beryllium phosphide BeP$_2$ [P2$_1$/c, no. 14], -0.5% equibiaxial strain in (010); PBEsol; directionally averaged hole effective mass (harmonic mean) 0.408 m₀; strain-induced change in total energy 0.513 meV/atom; mean in-plane stress (negative in compression) -0.976 GPa